DFT results

| Compound | Method | Remark | Thermochemical threshold energy at 0 K [eV] |
|---|---|---|---|
| the gas-phase dissociative electron attachment e⁻ + Al(allyl) → Al⁻ + allyl | PBE0-D3(BJ)//ωB97X-D3(BJ) | not checked against measurements | 2.12 |